First-principles data

We ran HSE06 ΔSCF on r2SCAN+rVV10 geometries on a surface Ga atom (bonded to 3 O, and to Cl of the adsorbate; level with the adsorbate-free surface's top heavy atom) beside reacted BCl3 (split into BCl2 (on Ga and O) and Cl (on Ga)) on bare β-Ga2O3(010) (coverage 0.73 per nm²) (remark: its lab check passed, but had no case like this; the surface is metastable, as it has a lower form; other products may be lower) and found that its Ga 2p3/2 chemical shift referenced to the substrate's own Ga 2p3/2 line is 1.09 eV.